First-principles data

Compound  System  Theory  Remark  Infrared intensity (per cell, field normal to the surface) [km/mol]
(101)-oriented alpha-cristobalite SiO<sub>2</sub> with 4.9 Q3 Si-OH surface sites per nm²  band of the C-H stretch of CH bonded to two C and O (one mode per cell) at the reacting site after the step O-HfCl3* + iPrOH → O-HfCl2(OiPr)* + HCl (earlier: HfCl4 binds at O-H and loses Cl as HCl), 1.6 nm² cell  r2SCAN+rVV10  not checked against measurements; the product may have lower forms  15